Computed values

According to Boltzmann equation in r2SCAN, Al2LiPS2 in I-4m2 (temperature: 300) has a mean lattice thermal conductivity in r2SCAN at 300 K of 39.3 W/(m K), a lattice thermal conductivity in its worst direction at 300 K by the Boltzmann equation in r2SCAN of 15.65 W/(m K), a ratio of the best direction's lattice thermal conductivity to the worst's at 300 K by the Boltzmann equation in r2SCAN of 3.26, a mean width of the phonons, as a share of their frequency, at 300 K by the Boltzmann equation in r2SCAN of 0.62 % and a share of the lattice thermal conductivity that is tunnelling between modes at 300 K by the Boltzmann equation in r2SCAN of 0.27 %.
At the r2SCAN, for one domain at 0 K level, CaMg5Ta2O2N6 in Pm shows a size of the longitudinal piezoelectric coefficient d along c of 44.6 pC/N.
At the DFT-r2SCAN level, orthorhombic IrSi shows a bulk modulus of 228 GPa.
At the DFT-r2SCAN level, CoZn3S4 in I-42m (temperature: 300) shows a share of the heat-carrying phonons' scattering that is by four-phonon collisions at 300 K by the Boltzmann equation in r2SCAN of 20.3 % and a free path beyond which half of the heat is carried at 300 K by the Boltzmann equation in r2SCAN of 394.2 nm.